Computed values

With RPBE, we obtain for the (111) LaNi7Pt56 surface [No. 225] a ΔE_H (RPBE) of -0.40 eV, an OH adsorption energy (RPBE) of -0.25 eV and an E_ads(H) − E_ads(OH) (RPBE) of -0.15 eV.
Calculations on MnIn15Te7Se16Br [Cm] with HSE06 yield a theoretical energy band gap of 2.1 eV.
With r²SCAN+rVV10, we obtain for NaBa4C12H8 [No. 156] a magnetic moment of 0.0 μ_B/atom.
With r²SCAN, we obtain for the (2-30) CuHgLi3S8SiSnZn surface [No. 1] an E_surf of 0.3 J m⁻².
With r²SCAN, we obtain for ordered Hf0.5Zr0.5AlCN [No. 166] an electronic contribution to the dielectric constant from r2SCAN of 10.84.
Calculations on Ru as a dilute alloying solute in Ge2Ta [No. 180] with r²SCAN yield a solution energy of Ru on the Ta site of 0.42 eV, an enthalpy of solution of Ru substituting for Ta at the solubility limit of 1.23 eV, a relaxation volume of Ru on the Ta site of -3.7 Å³ and a binding energy E_bind of the Ru–vacancy pair (Ru on the Ta sublattice) of 0.47 eV.
Calculations on Mo9O23F8 [Cm] with r²SCAN+U+rVV10 yield a shear elastic modulus of 39 GPa and a Young's modulus of elasticity of 95 GPa.
With HSE06, we obtain for O54Pb18PtTi12Zr5 [No. 6] a theoretical E_g (with SOC) of 3.31 eV.
With r²SCAN, we obtain for the (211) AlCoF6 surface [No. 225] (remark: may be polar) an E_surf of 1.8 J m⁻².
Calculations on Hf3ZrO8 [P-1] with an optimally tuned hybrid (PBE-based, with a spin-orbit correction) yield a theoretical band gap indirectness (E_dir − E_g) from the optimally tuned hybrid of 0.07 eV.
With r²SCAN, we obtain for the (100) Be3GeN5P surface [No. 33] an E_surf of 2.0 J m⁻².
With r²SCAN, we obtain for Al2BeN4Sn [No. 31] a volume of 11 Å³/atom.
Calculations on MnO6TeZn [No. 149] with r²SCAN+U yield a formation enthalpy of -1.5 eV/atom.
Calculations on the (001) surface of Rb3BAs2 [Immm] (slab: large) with the study of adsorption in HSE06+D4 (starting from r²SCAN+rVV10's structures) yield a ΔE_ads of H (HSE06-D4) of 0.52 eV.
With r²SCAN, of the electrons alone, at long wavelengths, we obtain for wolframite-type O4ScTa a real part of the refractive index of 2.159 and a refractive index anisotropy (Δn) of 0.099.
With r²SCAN, we obtain for BaLuHO2 [P3221] a ρ of 7.22 g/cm³, an energy relative to competing phases of 4 meV atom⁻¹ and a cohesive energy E_c of 5.54 eV/atom.